First-principles data

crystal & space group & case & functional & remark & ΔE_sub [eV] \\
\hline
copper zinc oxide (Cu2ZnO4) & R3m & Ga_{Zn} center (6-fold site), 1 in 4 & SOGGA & doubtful: it includes the strain energy of another functional's geometry & -2.29 \\
Sn4Si4CGe7 & P1 & Sb_{Si} center (site 4 of 4), 1 in 8 & DFT-PBEsol & - & 0.70 \\
wurtzstannite copper cadmium germanium sulfide & - & Hg_{Cd} center, 1 in 4 & DFT-PBEsol & - & 0.86 \\
aluminum zirconium carbide (Al4Zr2C5) & R-3m & B_{C} center (next to 5 Al), 1 in 15 & PET-MAD-S 1.6 (machine-learned potential) & - & 2.47 \\
RuPt intermetallic & C2/m & Ni_{Pt} center, 1 in 18 & BEEF-vdW & doubtful: it includes the strain energy of another functional's geometry & 0.05 \\
hafnium silicide (Hf5Si4) & P41212 & Sb_{Si} center (site 1 of 2), 1 in 16 & DFT-HSE06 & doubtful: it includes the strain energy of another functional's geometry & 1.06 \\
CrIr3 intermetallic & Pm-3m & Ti_{Cr} center, 1 in 8 & DFT-HSE06 & doubtful: it includes the strain energy of another functional's geometry & -2.17 \\
LaZn5Ga2 intermetallic & Immm & Sn_{Ga} center, 1 in 8 & DFT-HSE06 & - & 0.47 \\
SbPbF7 & P-1 & In_{Pb} center, 1 in 4 & r²SCAN+rVV10 & - & 1.55 \\
RbCuTe3 & C2/c & Zn substituting for Cu, 1 in 6 & DFT-PBEsol & - & -0.34 \\
Mg2ZrRh & F-43m & Sn substituting for Mg (next to 4 Mg and 4 Zr), 1 in 16 & MACE-MPA-0 (machine-learned potential) & - & -0.38 \\
ordered Hf0.5Zr0.5Ir3 & P4/mmm & W_{Zr} center, 1 in 4 & DFT-r2SCAN & - & 1.27 \\
Sr4PBiO & I4mm & Sb substituting for Bi, 1 in 5 & DFT-PBEsol & - & -0.29 \\
ZrTe3 (zirconium tritelluride) & P21/m & S_{Te} center (site 1 of 3), 1 in 24 & PET-MAD-S 1.6 (machine-learned potential) & doubtful: it includes the strain energy of another functional's geometry & -0.64 \\
AgNCO & P21/m & S_{O} center, 1 in 8 & r²SCAN+D3(BJ) & - & 0.82 \\
iron cobalt germanide (Fe2CoGe) & F-43m & Al_{Co} center, 1 in 8 & DFT-r2SCAN & doubtful: it includes the strain energy of another functional's geometry & 0.58 \\
palladium silver thallium chloride (PdAgTl2Cl6) & Fm-3m & Pb_{Tl} center, 1 in 8 & DFT-PBEsol & doubtful & -0.05 \\
Cu6Zn intermetallic & R-3 & Cd_{Zn} center, 1 in 4 & DFT (LDA) & doubtful: it includes the strain energy of another functional's geometry & 0.83 \\
Mg2ScTi3S8 & R-3m & As substituting for S (next to 1 Mg and 3 Ti), 1 in 16 & DFT-HSE06 & doubtful: it includes the strain energy of another functional's geometry & 1.50 \\
CsCl-type cobalt monosilicide & Pm-3m & Mo_{Co} center, 1 in 16 & PET-OMat-S (machine-learned potential) & - & 0.62 \\
tiemannite (mercuric selenide) & - & Zn_{Hg} center, 1 in 16 & DFT-HSE06 & doubtful: it includes the strain energy of another functional's geometry & -1.02 \\
Bi2InCu2Se2O4 & I4/mmm & Sn_{In} center, 1 in 4 & rVV10 & doubtful: the cell's symmetry or starting geometry may have kept it from a lower structure & 0.26 \\
black phosphorus & - & C_{P} center, 1 in 24 & N12 & doubtful: it includes the strain energy of another functional's geometry & 1.81 \\
3R-copper(I) aluminate & - & Sc_{Cu} center, 1 in 16 & DFT-r2SCAN & - & -0.64 \\